Simulation summary

Calculations on Rb2BeBr4 (#11) with r2SCAN+rVV10 shifted to the HSE06 gap yield an onset of direct absorption at 1 per μm of 5.95 eV, a calculated onset above band gap of 0.23 eV, an onset of direct absorption at 10 per μm of 6.80 eV, a direct absorption at 589 nm of 0.00 per μm and an efficiency of an ideal solar cell 0.5 μm thick by direct absorption of 0.0 %. Calculations on Ba2ScHO3 (#107) with r2SCAN shifted to the HSE06 gap yield an onset of direct absorption at 1 per μm of 5.36 eV, a calculated onset above band gap of 0.35 eV, an onset of direct absorption at 10 per μm of 5.45 eV, a direct absorption at 589 nm of 0.00 per μm and an efficiency of an ideal solar cell 0.5 μm thick by direct absorption of 0.0 %. Calculations on CeMoBO6 (#14) with r2SCAN+U shifted to the HSE06 gap yield an onset of direct absorption at 1 per μm of 3.08 eV, a calculated onset above band gap of 0.03 eV, an onset of direct absorption at 10 per μm of 5.96 eV, a direct absorption at 589 nm of 0.00 per μm and an efficiency of an ideal solar cell 0.5 μm thick by direct absorption of 3.1 %. Calculations on Cs4SnO4 (P21/c) with r2SCAN+rVV10 shifted to the HSE06 gap yield an onset of direct absorption at 1 per μm of 4.43 eV, a calculated onset above band gap of 0.31 eV, an onset of direct absorption at 10 per μm of 5.09 eV, a direct absorption at 589 nm of 0.00 per μm and an efficiency of an ideal solar cell 0.5 μm thick by direct absorption of 0.0 %. With r2SCAN+rVV10 shifted to the HSE06 gap, we obtain for C6H4N2O7U (#19) an onset of direct absorption at 1 per μm of 4.35 eV, a calculated onset above band gap of 0.11 eV, an onset of direct absorption at 10 per μm of 4.97 eV, a direct absorption at 589 nm of 0.00 per μm and an efficiency of an ideal solar cell 0.5 μm thick by direct absorption of 0.0 %. Calculations on C26H32N4O8Zn (#2) with r2SCAN+rVV10 shifted to the HSE06 gap yield an onset of direct absorption at 1 per μm of 3.74 eV, a calculated onset above band gap of 0.39 eV, an onset of direct absorption at 10 per μm of 4.54 eV, a direct absorption at 589 nm of 0.00 per μm and an efficiency of an ideal solar cell 0.5 μm thick by direct absorption of 0.6 %. With r2SCAN shifted to the HSE06 gap, we obtain for BaHgO2 (P6322) an onset of direct absorption at 1 per μm of 4.21 eV, a calculated onset above band gap of 0.41 eV, an onset of direct absorption at 10 per μm of 4.91 eV, a direct absorption at 589 nm of 0.00 per μm and an efficiency of an ideal solar cell 0.5 μm thick by direct absorption of 0.0 %. Calculations on Ca3Al2N4 (#58) with r2SCAN shifted to the HSE06 gap yield an onset of direct absorption at 1 per μm of 3.46 eV, a calculated onset above band gap of 0.60 eV, an onset of direct absorption at 10 per μm of 4.01 eV, a direct absorption at 589 nm of 0.00 per μm and an efficiency of an ideal solar cell 0.5 μm thick by direct absorption of 1.9 %. Calculations on Rb5KF6 (C2/m) with r2SCAN shifted to the HSE06 gap yield an onset of direct absorption at 1 per μm of 7.82 eV, a calculated onset above band gap of 0.10 eV, an onset of direct absorption at 10 per μm of 8.75 eV, a direct absorption at 589 nm of 0.00 per μm and an efficiency of an ideal solar cell 0.5 μm thick by direct absorption of 0.0 %. Calculations on NaLi2TlI4 (#121) with r2SCAN shifted to the HSE06 gap+SOC yield an onset of direct absorption at 1 per μm of 3.72 eV, a calculated onset above band gap of 0.30 eV, an onset of direct absorption at 10 per μm of 3.73 eV, a direct absorption at 589 nm of 0.00 per μm and an efficiency of an ideal solar cell 0.5 μm thick by direct absorption of 0.4 %. Calculations on NaHgPO4 (Cmcm) with r2SCAN shifted to the HSE06 gap yield an onset of direct absorption at 1 per μm of 4.62 eV, a calculated onset above band gap of 1.30 eV, an onset of direct absorption at 10 per μm of 5.12 eV, a direct absorption at 589 nm of 0.00 per μm and an efficiency of an ideal solar cell 0.5 μm thick by direct absorption of 0.0 %. Calculations on MnWO3F2 (Cmcm) with r2SCAN+U shifted to the HSE06 gap yield an onset of direct absorption at 1 per μm of 3.80 eV, a calculated onset above band gap of 0.10 eV, an onset of direct absorption at 10 per μm of 4.71 eV, a direct absorption at 589 nm of 0.00 per μm and an efficiency of an ideal solar cell 0.5 μm thick by direct absorption of 0.3 %.